Computed values

* GaN (space group P63mc), interstitial Na at the inversion domain boundary of the type IDB* on (10-10), charge +1: HSE06 on r²SCAN geometries (remark: not checked against measurements) segregation energy at the lowest-energy site in the fault (negative = bound) -1.146 eV
* gaseous La(OH), name: hydroxolanthanum: ωB97M-V//ωB97X-D3(BJ) (remark: not checked against measurements; not a one-electron transition, so may not be a spectrum's first strong band) vertical ionization potential 5.34 eV